Ga6Fe6Hf (Immm, no. 71), neutral V_Ga defect (site 3 of 3), cell size N_atoms = 26 by r²SCAN -> mean outward shift of the defect site's first shell of neighbours -0.050 Å, largest shift of a host atom 0.096 Å